Simulation summary

At the r2SCAN meta-GGA level, interstitial Zn near the interface of amorphous SiO2 on amorphous InGaZnO4 (model 2) (0.7 Å into the amorphous SiO2 from interface 1, bonded to 4 O at charge +2, bonded to 4 O at charge 0) (remark: one site in one model; one charge is only metastable; includes a wider rearrangement of the stack; the same calculation in HSE06 missed its lab check) shows a (+2/+1) charge transition level above the VBM of amorphous InGaZnO4 of 2.55 eV and a (+2/0) charge transition level above the VBM of amorphous InGaZnO4 of 1.87 eV.